Task: estimate the r²SCAN result for Cl segregated at the Σ9 (114)[11̄0] symmetric tilt grain boundary in bcc Mo (substituting for Mo 1.3 Å from the boundary plane, one solute atom per 0.84 nm²) (remark: this method missed its lab check).
Answer: impurity segregation energy with respect to the substitutional position in bulk Mo (negative = attractive) -1.67 eV